Calculated properties

Formula & System & Functional & Remark & Result \\
\hline
an O vacancy with added N near the interface of amorphous SiO2 on amorphous InGaZnO4 (model 2) & 1.3 Å into the amorphous InGaZnO4 from interface 2 & HISS & one site in one model; a lower structure may be missing; includes a wider rearrangement of the stack; not checked against measurements & N binding energy at fixed charge state q = +2 (free-atom reference, positive = bound) 2.55 eV; detachment energy of nitrogen as a free atom when the Fermi level lies at midgap of amorphous InGaZnO$_4$ 2.82 eV \\
missing O atom with N added, near the boundary of amorphous Al$_2$O$_3$ on amorphous InGaZnO$_4$ & 0.6 Å into the amorphous Al2O3 from interface 1 & HISS & one site in one model; a lower structure may be missing; not checked against measurements & energy gain on capture of a free N atom (positive if bound), Fermi level at the a-InGaZnO$_4$ conduction band minimum 4.75 eV \\
missing O atom with N added, near the boundary of amorphous Al$_2$O$_3$ on amorphous InGa$_3$Zn$_2$O$_8$ & 0.7 Å into the amorphous Al2O3 from interface 1 & hybrid DFT (HSE06) & one site in one model; a lower structure may be missing; not checked against measurements & energy gain on capture of a free N atom (positive if bound), Fermi level at the a-InGa$_3$Zn$_2$O$_8$ conduction band minimum 4.66 eV \\
missing O atom with N added, near the boundary of amorphous HfO$_2$ on amorphous InGaZn$_4$O$_7$ & 0.2 Å into the amorphous HfO2 from interface 1 & hybrid DFT (HSE06) & one site in one model; the defect moves or rebonds away from this site; a lower structure may be missing; not checked against measurements & energy gain on capture of a free N atom (positive if bound), Fermi level at the a-InGaZn$_4$O$_7$ conduction band minimum 1.84 eV \\
missing O atom with N added, near the boundary of amorphous Al$_2$O$_3$ on amorphous In$_3$GaZn$_2$O$_8$ & 0.4 Å into the amorphous Al2O3 from interface 1 & DFT (r2SCAN) & one site in one model; not checked against measurements & N binding energy at fixed charge state q = 0 (free-atom reference, positive = bound) 5.77 eV \\
missing O atom with N added, near the boundary of amorphous HfO$_2$ on amorphous InGa$_3$Zn$_2$O$_8$ & 0.2 Å into the amorphous HfO2 from interface 1 & HISS & one site in one model; includes a wider rearrangement of the stack; a lower structure may be missing; not checked against measurements & N binding energy at fixed charge state q = +2 (free-atom reference, positive = bound) 2.46 eV; energy gain on capture of a free N atom (positive if bound), Fermi level at the a-InGa$_3$Zn$_2$O$_8$ conduction band minimum 3.67 eV \\
missing O atom with N added, near the boundary of amorphous Al$_2$O$_3$ on amorphous InGaZn$_4$O$_7$ & 1.9 Å into the amorphous Al2O3 from interface 1 & HISS & one site in one model; a lower structure may be missing; includes a wider rearrangement of the stack; not checked against measurements & energy released on binding a free N atom, with the Fermi level at the valence-band maximum of amorphous InGaZn$_4$O$_7$ 5.70 eV; detachment energy of nitrogen as a free atom when the Fermi level lies at midgap of amorphous InGaZn$_4$O$_7$ 2.30 eV \\
missing O atom with N added, near the boundary of amorphous HfO$_2$ on amorphous In$_2$O$_3$ & 5.4 Å into the amorphous HfO2 from interface 1 & DFT (r2SCAN) & one site in one model; a nearby site is lower; a lower state of another sort isn't counted; a lower structure may be missing; the defect moves or rebonds away from this site; an unsure charge correction; not checked against measurements & energy released on binding a free N atom, with the Fermi level at the valence-band maximum of amorphous In$_2$O$_3$ 4.32 eV; detachment energy of nitrogen as a free atom when the Fermi level lies at midgap of amorphous In$_2$O$_3$ 3.20 eV \\
an O vacancy with added N near the interface of amorphous Al2O3 on bixbyite In2O3(001) & 5.2 Å into the amorphous Al2O3 from interface 1 & HISS & one site in one model; a nearby site is lower; a lower state of another sort isn't counted; a lower structure may be missing; includes a wider rearrangement of the stack; not checked against measurements & N binding energy at fixed charge state q = +2 (free-atom reference, positive = bound) 5.08 eV \\
O vacancy complexed with added nitrogen near the interface of a HfO$_2$ film with its Si(001) substrate & 0.3 Å into the amorphous HfO2 from interface 1, the upper (001) face of Si against HfO2 & hybrid DFT (HSE06) & one site in one model; the defect moves or rebonds away from this site; a nearby site is lower; includes a wider rearrangement of the stack; not checked against measurements & E$_{bind}$ (isolated N atom reference, E$_F$ = E$_{VBM}$(Si), > 0 if bound) 7.32 eV; N detachment energy to a free atom (electron chemical potential at Si midgap, positive if bound) 6.75 eV \\
O vacancy with added N near the interface of amorphous HfO2 on monolayer WSe2 & 2.0 Å into the amorphous HfO2 from interface 1 & r²SCAN+rVV10 & one site in one model; includes a wider rearrangement of the stack; not checked against measurements & N binding energy at fixed charge state q = +1 (free-atom reference, positive = bound) 5.23 eV \\
O vacancy with added N near the interface of orthorhombic Hf0.5Zr0.5O2(100) on amorphous SiO2 & 0.7 Å into the orthorhombic Hf0.5Zr0.5O2 from interface 1 & DFT (r2SCAN) & one site in one model; not checked against measurements & N binding energy at fixed charge state q = 0 (free-atom reference, positive = bound) 6.14 eV; binding energy (positive if bound) relative to a free N atom (Fermi level at mid-gap of orthorhombic Hf0.5Zr0.5O2) 3.05 eV; binding energy (positive if bound) relative to a free N atom (Fermi level at the CBM of orthorhombic Hf0.5Zr0.5O2) 8.51 eV \\
O vacancy with added N near the interface of monoclinic HfO2(001) on amorphous SiO2 & 0.2 Å into the monoclinic HfO2 from interface 1 & hybrid DFT (HSE06) & one site in one model; the defect moves or rebonds away from this site; not checked against measurements & binding energy (positive if bound) relative to a free N atom (Fermi level at mid-gap of monoclinic HfO2) 2.67 eV \\
missing O atom with N added, near the boundary of amorphous Al$_2$O$_3$ on amorphous SiO$_2$ & 0.6 Å into the amorphous Al2O3 from interface 1 & HISS & one site in one model; includes a wider rearrangement of the stack; not checked against measurements & energy gain on capture of a free N atom (positive if bound), Fermi level at the a-Al$_2$O$_3$ conduction band minimum 7.28 eV \\